First-principles data

Crystal & Space group & System & Functional & Calculated minimum direct band gap [eV] & Median photon energy of the optical transitions [eV] \\
\hline
ordered Hf$_{0.25}$Zr$_{0.75}$O$_2$ & I$\bar{4}$2m & -0.75% biaxial strain in the (100) plane & DD-RSH-CAM & 6.817 & 11.18 \\